Simulation summary

r2SCAN meta-GGA predicts that In2Ga2BAs5 [I-4m2] has a cell volume per atom of 23 A^3/atom.

DFT-LDA gives AuAg [R-3m, rhombohedral] a basal-plane resistivity scaling figure of merit (ρ_0λ) of 8.377 10⁻¹⁶ Ω m² and a (ρλ)_c of 9.627 10⁻¹⁶ Ω m².

HSE06 hybrid DFT predicts that Al8P3As4Sb [Pm] has a density of 3.337 g/cm³, a mean nearest-neighbour distance of 2.416 Å, a unit cell dimension a of 6.939 Å, a length of lattice vector b of 4.003 Å, a lattice parameter c of 13.28 Å and an interaxial angle β in the conventional cell of 100.0 degrees.

r2SCAN-L gives Ir2CuNiAl4 [C222, orthorhombic] an electronic density of states near the Fermi level (within about 0.2 eV) of 0.353 states/eV per atom.

r2SCAN meta-GGA predicts that VSn3 [I4/mmm, tetragonal] has an electronic density of states near the Fermi level (within about 0.2 eV) of 0.679 states/eV per atom, an avg. Fermi velocity v_F of 4.714 10⁵ m/s and a spin polarization near the Fermi level of 39.59 %.

DFT (PBEsol) predicts that LaPtNiZn [R3m, rhombohedral] has an electronic density of states near the Fermi level (within about 0.2 eV) of 0.509 states/eV per atom, an avg. Fermi velocity v_F of 4.181 10⁵ m/s, a free-carrier plasma energy averaged over all directions of 4.170 eV, an ab-plane unscreened plasma frequency of 4.588 eV, a c-axis Drude plasma frequency of 3.174 eV and a direction-averaged ρλ of 15.03 10⁻¹⁶ Ω m².

DFT (PBEsol) gives Pb3MgSeTe3 [Amm2, orthorhombic] (remark: doubtful) a mean clamped-ion dielectric constant of 20.63 and a polarization-averaged long-wavelength refractive index of 4.542.

HSE06+D3 predicts that ZrS3 [P2_1/m, monoclinic] has a mean interatomic distance between zirconium and its 8 nearest neighbouring atoms of 2.626 Å.

DFT (PBEsol) gives HfTa2O4 [I4_1/amd, tetragonal] (remark: without LO-TO splitting) a highest-frequency Γ mode without LO–TO splitting of 647 cm^-1.

SevenNet-l3i5 (machine-learned potential) predicts that Ti2Pt2GeSi [P-4m2, tetragonal] (-1.2% (001) biaxial strain) has an E_strain of 2.123 meV/atom and a half-trace of the in-plane stress tensor (compression negative) of -1.623 GPa.

PET-MAD-S 1.6 (machine-learned potential) gives TaNbGe2Si2 [Amm2, orthorhombic] a ΔH_f of -0.3 eV atom⁻¹.

DFT (PBEsol) predicts that YGa3N4 [I-42m, tetragonal] has a lowest q = 0 optical phonon frequency ν_opt (minus sign if imaginary) of 171.1 cm^-1, a mean clamped-ion dielectric constant of 6.671, a polarization-averaged long-wavelength refractive index of 2.583 and a birefringence Δn (n_e − n_o) of -0.001.

DFT (PBEsol) predicts that BaMg2In2 [I4/mmm, tetragonal] has a lowest q = 0 optical phonon frequency ν_opt (minus sign if imaginary) of 65.78 cm^-1.

DFT (PBEsol) predicts that Pd6HfSn [Fm-3m, cubic] has an electronic density of states near the Fermi level (within about 0.4 eV) of 0.194 states/eV per atom, a G_H of 83.84 GPa, a Young's modulus (Voigt–Reuss–Hill average) of 219.8 GPa, a frequency of the highest optical mode at Γ in the computed cell of 223.6 cm^-1, a ΔH_mix relative to Pd3Sn (Pm-3m) and Pd3Hf (Pm-3m) of 14.48 meV/atom and a VRH Poisson's ratio of 0.311.

HSE03 predicts that SrFe2S4 [I4/m] (on the lattice of BaFe2S4) has a lowest q = 0 optical phonon frequency ν_opt (minus sign if imaginary) of -60.86 cm^-1.

TASK predicts that Na2AsPS4 [P1, triclinic] (-1% uniaxial deformation along [001]) has a calculated E_g (direct) of 2.172 eV.